First-principles data

At the HSE06 + spin-orbit coupling level, As_Si at the a-Ti₀.₃₃(Si,Ge)0.67/Si₀.₅Ge₀.₅ contact (sample 4, plane 5, site 1, neighbours: 1 Ge, 3 Si) shows a segregation energy E_seg from the bulk of -0.292 eV and a ΔΦ_Bn of -0.865 eV. According to PET-MAD (a learned potential), a +3%-strained lead (111) surface with adsorbed O atoms has an oxygen adsorption energy (θ = 1/4 ML) of -2.44 eV, a differential O adsorption energy from 1/4 to 1/2 ML of -2.57 eV, an O adsorption energy (θ = 1/2 → 1 ML) of -2.68 eV and a vertical vibrational frequency of oxygen at a coverage of 1/4 monolayer of 259 1/cm. At the the mean of r2SCAN and BEEF-vdW level, oxygen on a monolayer of Co on Os(0001) at -3% strain shows an oxygen adsorption energy (θ = 1/4 ML) of -2.97 eV, a differential O adsorption energy from 1/4 to 1/2 ML of -2.32 eV, an O adsorption energy (θ = 1/2 → 1 ML) of -1.71 eV and a ΔE_swap of the top two layers with O adsorbed of 0.29 eV per atom. At the r2SCAN (VASP, relaxed) level, P migration along O-Si⁴⁺-O at the Si(001)/SiO₂ interface (model B, around site 10, Si-O-Si angles 137° and 121°) shows an E_final − E_initial for the jump of 0.553 eV and a diffusion barrier of 1.59 eV. At the r2SCAN (our DFT code, relaxing) level, the Mo Σ5(310) GB with two S interstitials (sites 1 and 2) shows an E_seg per defect of -2.47 eV, a GB expansion e_GB of 1.87 Å and a specific resistance γ_R of 2.427 fΩ m². According to PET-MAD (a learned potential), the Si⁴⁺–O–Si⁴⁺ migration path of Pd in a-SiO₂ (structure D, bridge no. 3, θ(Si–O–Si) = 115°) has an E_f (relative to the atom in c-Si) of 3.01 eV and a diffusion barrier of 0.00616 eV. According to PET-MAD (a learned potential), B hopping along O-Si⁴⁺-O in amorphous SiO2, model B (around 30: Si-O-Si 128° and 138°) at +8.0% strain has an E_final − E_initial for the jump of -3.67 eV and a diffusion barrier of 1.45 eV. According to PET-MAD (a learned potential), O_ads on Co(0001) covered with one monolayer of Ni has an oxygen adsorption energy (θ = 1/4 ML) of -3.44 eV, a differential O adsorption energy from 1/4 to 1/2 ML of -2.42 eV, an O adsorption energy (θ = 1/2 → 1 ML) of -0.591 eV and a vertical vibrational frequency of oxygen at a coverage of 1/4 monolayer of 552 1/cm. At the a tunnelling model on HSE06 + spin-orbit coupling level, the Sn-for-Ge substitution on the amorphous side of the Ti₀.₃₃(Si,Ge)0.67/Si₀.₅Ge₀.₅ junction (sample 4, site 4, local environment: 2 Ti, 3 Ge, 1 Si) shows a base-10 logarithm of the contact resistivity in Ω·cm² of -8.97. At the PET-MAD (a learned potential, unrelaxed) level, C_i in the a-Ti₀.₅₀Si₀.₅₀ layer of a contact to Si (site 3, coordination 3 Ti + 3 Si, sample 17) shows a segregation energy E_seg from the bulk of -1.42 eV. At the r2SCAN (our DFT code, relaxing) level, a Σ11(113) GB in Cu with interstitial C at site 1 and substitutional C at the expanded site (2× supercell) shows an E_seg per defect of -0.866 eV, a grain boundary energy (GBE) of -0.949 J/m², a GB expansion e_GB of 0.838 Å and a specific resistance γ_R of 0.8591 fΩ m². At the OrbMol (a learned potential, on PBE0 structures) level, the insertion of CHF into H3C-SiCl3 shows an insertion barrier height of 5.97 kJ mol⁻¹, a Δ_rE of -317.93 kJ mol⁻¹ and a singlet-to-triplet excitation energy of the inserting species of 65.71 kJ mol⁻¹. At the PET-MAD (a learned potential) level, B hopping along Si⁰-Sn(for Si²⁺)-O at a Si(001)/SiO2 interface, model A (entry 32: Si-Si 2.36 Å, Si-O-Si 142°) at -5.0% strain shows an E_f (relative to the atom in c-Si) of 1.76 eV and an E_final − E_initial for the jump of 0.658 eV. According to r2SCAN (CP2K, relaxed), O diffusion along the Si⁰–Si¹⁺–O pathway at the Si(111)/SiO₂ interface (model E, entry 21, Si–Si bond length 2.38 Å, Si–O–Si bond angle 127°) under -1.5% strain has an E_f (relative to the atom in c-Si) of -0.852 eV and a diffusion barrier of 5.16 eV. According to a tunnelling model on HSE06 + spin-orbit coupling, substitutional P on Si site 3 (1 Ge and 3 Si neighbours) in plane 5 of the a-Ti₀.₅₀(Si,Ge)0.50/Si₀.₅Ge₀.₅ contact (wide sample 3) has a base-10 logarithm of the contact resistivity in Ω·cm² of -9.26. According to kinetic Monte Carlo on PET-MAD (a learned potential), oxygen on a monolayer of Pt on Ir(111), after 10 L of O2 at 450 K has a coverage of adsorbed oxygen of 0.43 ML. According to r2SCAN (VASP, relaxed), wide sample 2 of the junction between Si₀.₅Ge₀.₅ and amorphous Ti₀.₅₀(Si,Ge)0.50 with Se in place of Si in atomic plane 1 (site 6, coordination 3 Ti + 3 Si) has a segregation energy E_seg from the bulk of -2.35 eV, a ΔΦ_Bn of -0.0219 eV and a volume increase due to the dopant of 13.4 Å^3. According to r²SCAN, the P-on-Si defect in atomic layer 5 (site 3, next to 4 Si atoms) of the Si/amorphous Ti₀.₅₀Si₀.₅₀ junction, wide sample 3 has a volume increase due to the dopant of -2.88 Å^3, a residual ΔE after dopant removal of -0.00025 eV and an unrecovered volume change after removing the dopant (magnitude) of 0.36 Å^3. According to PET-MAD (a learned potential, unrelaxed), sample 4 of the Si/amorphous Ti₀.₃₃Si₀.₆₇ junction with Si replaced by B at site 13 of the film (neighbour shell of 5 Ti and 4 Si) has a segregation energy E_seg from the bulk of -0.994 eV. According to the mean of r2SCAN and BEEF-vdW, O_ads on Pt(111) covered with one monolayer of Al has an oxygen adsorption energy (θ = 1/4 ML) of -4.70 eV, a differential O adsorption energy from 1/4 to 1/2 ML of -5.02 eV, an O adsorption energy (θ = 1/2 → 1 ML) of -5.53 eV, a ΔWF at 1/4 ML coverage of 0.17 eV, a vertical vibrational frequency of oxygen at a coverage of 1/4 monolayer of 445 1/cm and a ΔE_swap of the top two layers with O adsorbed of 1.3 eV per atom. According to PET-MAD (a learned potential), the S-doped Cu Σ5(310) grain boundary (substitution at the loose site) has an E_seg per defect of -0.527 eV, a grain boundary energy (GBE) of 0.527 J/m² and a GB expansion e_GB of 1.17 Å. At the HSE06 + spin-orbit coupling level, interstitial As in the amorphous film of an a-Ti₀.₅₀Si₀.₅₀/Si contact (site 3, 1 Ti and 6 Si neighbors, wide sample 2) shows a segregation energy E_seg from the bulk of -1.13 eV and a ΔΦ_Bn of -0.0357 eV. According to PET-MAD (a learned potential), oxygen chemisorbed on a one-atom-thick palladium overlayer on rhodium on the (111) face of iridium at +1 percent strain has an oxygen adsorption energy (θ = 1/4 ML) of -1.98 eV, a differential O adsorption energy from 1/4 to 1/2 ML of -1.29 eV, an O adsorption energy (θ = 1/2 → 1 ML) of 0.0353 eV and a vertical vibrational frequency of oxygen at a coverage of 1/4 monolayer of 458 1/cm. According to PET-OMATPES (a learned potential), the B-doped Co Σ3(111) grain boundary (interstitial site 1, 9-fold supercell) has an E_seg per defect of -0.447 eV, a grain boundary energy (GBE) of -0.0227 J/m² and a GB expansion e_GB of 0.0373 Å.